Computed values

- monoclinic zirconium oxide in P2₁/c, iron atom occupying a zirconium lattice site, charge -1, 5 unpaired electrons: DFT-HSE06 distance from Fe to O (the nearest O) 1.95 Å, stretching force constant between Fe and O (the nearest O) 4.2 eV/Å², distance from Fe to O (the 2nd nearest O) 1.97 Å, stretching force constant between Fe and O (the 2nd nearest O) 3.6 eV/Å², distance from Fe to O (the 3rd nearest O) 2.05 Å, stretching force constant between Fe and O (the 3rd nearest O) 2.1 eV/Å²
- a Ga vacancy with added 3 H near the interface of Al2O3 on GaN(0001), 0.8 Å into the GaN from interface 1, the Ga face, (0001), of GaN against Al2O3: DFT-HSE06 (remark: one site in one model; a metastable level; this method missed its lab check) transition level above valence band of GaN (+1/0) 0.35 eV